Simulation summary

ordered MgS₀.₅Te₀.₅ (I4̄2d, tetragonal), (110) face, film thickness 8.6 Å by DFT-r2SCAN → EA 2.91 eV